the aqueous cleavage of the Si-O bond of Si(NH2)3-OSiH3 (a cluster model of silicon oxynitride) by OH⁻, 3 further explicit waters, etchant at 1 mol/L, associative path | r²SCAN-D4/SMD//B3LYP-D4 (remark: this method missed its lab check; the change with temperature is unreliable) | log10 of the reaction rate per bond in 1/s from the Eyring equation at 80 °C with 1 M etchant: 2.2
gas-phase reaction Zn(OiPr)2 → Zn(OH)(OiPr) + propene | PBE0-D3(BJ) (remark: not checked against measurements) | reaction enthalpy ΔH_r at T = 298 K: 66.4 kJ mol⁻¹ | ΔS_rxn at 298 K and 1 bar: 191 J/(mol K)
fluorinated β-Ga2O3(010), with 11.6 F per nm², reaction Ga* + 3 F* + 2 Zn(C2H5)2(g) → Ga vacancy + GaF(C2H5)2(g) + 2 ZnF(C2H5)(g) at a top Ga atom (originally bonded to 3 F and 2 O), 1.37 nm² cell | HSE06-D3(BJ)//r²SCAN+rVV10 (remark: r2SCAN+rVV10 missed its lab check on which materials etch; the surface is metastable, as it has a lower form) | overall ΔE per removed atom: 3.47 eV
a-Al2O3 with a surface OH coverage of 7.2 per nm², reaction SiMe2(C2H4CF3)(NMe2) → SiMe2(C2H4CF3)* + NMe2* (SiMe2(C2H4CF3)(NMe2) = (dimethylamino)dimethyl(3,3,3-trifluoropropyl)silane), 1.11 nm² supercell | optB88-vdW//r²SCAN+rVV10 (remark: not checked against measurements; one patch of a glass that a learned potential made; other bonds change too; the slab has a lower form) | energy change of reaction from isolated reactants to adsorbed products: -0.15 eV
a shorted capacitor of polar (Pca21) Hf0.5Zr0.5O2 (001) on Ti-ended TiN(111) and under W(110), 8 cation planes thick, ordered alloy, rock-salt TiN and bcc W strained to fit the film, abrupt single-domain model, polarization counted from cubic fluorite, polarized away from the top interface, at the interface that the polarization points toward | r²SCAN+rVV10 (remark: not checked against measurements; the film became distorted at an interface; the film reconstructed here) | surface density of contacts between the film's O and the electrode's Ti: 22.7 per nm² | d_min(O_film–Ti_electrode): 2.09 Å | average O(film)–Ti(electrode) contact distance: 2.18 Å | surface density of contacts between the film's Hf and the electrode's Ti: 12.6 per nm² | d_min(Hf_film–Ti_electrode): 2.87 Å | average Hf(film)–Ti(electrode) contact distance: 3.27 Å
amorphous phase of In-Ga-Zn-O with 1:3:6 cation stoichiometry, O atom (neighbours Zn at 1.97 Å (which has 4 O), Zn at 2.08 Å (4 O), In at 2.11 Å (5 O)), quenched, defect-free, sample ID 3, 1 eV broadening applied, energy calibrant: measured ZnO peak | r²SCAN with half a core hole (remark: not checked against measurements; a learned potential made the glass) | O K-edge XANES peak height (absolute cross section, peak 1 of 5): 1.09 Mb | oxygen K-edge photoabsorption cross section at peak 2 of 5: 0.73 Mb | O K-edge absorption cross section at the 3rd of 5 peaks: 0.74 Mb | O K-edge absorption cross section at the 4th of 5 peaks: 0.70 Mb | O K-edge absorption cross section at the 5th of 5 peaks: 0.65 Mb
a-InGaZnO4 (cooling rate 3 K/ps), In atom (with a share of the trapped electrons; neighbours O at 2.18, 2.24, 2.40, 2.44 and 2.44 Å; nearest metal Ga at 2.64 Å; 4.46 Å from the defect) at interstitial H (charge -1; as a hydroxyl; nearest metals Ga at 2.4 Å, Zn at 2.6 Å, Ga at 2.6 Å, In at 2.7 Å and In at 2.9 Å) | DFT (r2SCAN) (remark: a learned potential made the glass; metals trap two of the electrons, and in HSE06 such forms are almost never as stable as charge +1; includes a lasting rearrangement of the glass) | excess s-electron population in the atomic sphere over that of the same atom in the absence of the defect: 0.16
(101) face of alpha-cristobalite SiO2 carrying 4.9 hydroxyls per square nanometre as single silanols, C atom (in C12H34N4Zr; bonded to 3 H and C; C-C 1.52 Å) of reacted Zr(NEtMe)4 (turned into C12H34N4Zr (with H2 from the slab, on O)), θ = 0.61 nm⁻² | r²SCAN on r²SCAN+rVV10 geometries (remark: other products may be lower) | ground-state q_Bader(C): -0.03 e | Bader charge on C in the core-hole state, including the charge of the hole: -1.09 e | extra electrons in the adsorbate's Bader volumes with the core hole relative to the ground state (overestimate of charge transfer): 0.07